Calculated properties

formula	system	functional	Ta–O(carboxy) bond length, shortest [Å]	length of the longest tantalum–carboxyl oxygen bond [Å]	Ta–N_amine bond distance [Å]	shortest Ta–OH bond length [Å]	max. tantalum–hydroxide bond length r(Ta–OH) [Å]
aqueous-phase [Ta(C$_4$H$_5$NO$_4$)(OH)$_3$]	distorted octahedral, singlet, ligand bound by 1 amine N and 2 carboxyl O; ligand, in any protonation state: iminodiacetate	B3LYP-D4/C-PCM with no outer waters	2.067	2.085	2.346	1.895	1.921